DFT results

## wurtzite GaN (P63mc), P on N's site next to interstitial N, charge -1, C1 symmetry
HSE06 at r²SCAN's lattice results
P-N bond distance at the defect site: 1.684 angstrom